Simulation summary

According to PBEsol, In5N2PAs2 (Cm) has an energy of formation of 0.01 eV/atom.